Computed values

gaseous NbF4(NEt2); PBE0-D3(BJ); r_min(Nb–F), centre to ligand: 1.863 angstrom; upper end of the range of central Nb to ligand F distances: 1.886 angstrom; Nb-N internuclear separation (center-ligand): 1.903 angstrom; IAO charge on the central Nb: 2.02 e; central-atom Nb charge from Bader charge analysis: 2.95 e
isolated neutral He–Kr diatomic system, zero of energy at infinitely separated atoms, lowest electronic state obtained; scalar-relativistic CCSD(T) (remark: the same calculation in r2SCAN missed its lab check on noble gases' repulsion below 80 eV; less sure, as one determinant describes the pair poorly); pair potential V(r) at r = 0.9 Å: 34.79 eV